First-principles data

Compound, Symmetry, Method, Electron effective mass [electron masses]
TiSn3SSe7, P3m1, r²SCAN+D3(BJ), 0.75
MgGe2ZnO4, Pmm2, r²SCAN+D3(BJ), 0.64